Computed values

Formula & Space group & System & Theory & Remark & Energy of formation for net charge +3 with the electron chemical potential at the VBM [eV] & Energy of formation for net charge -3 with the electron chemical potential at the VBM [eV] \\
\hline
CN4Si2 & Aea2, #41 & silver replacing silicon, with chemical potentials relative to the elements of 0 eV for Ag and -2.98 eV for Si & r2SCAN with HSE06 band edges & the host itself is unstable; the chemical potentials are unsure; not converged with the cell's size; an unsure finite-size correction; not checked against measurements & 4.66 & 14.25 \\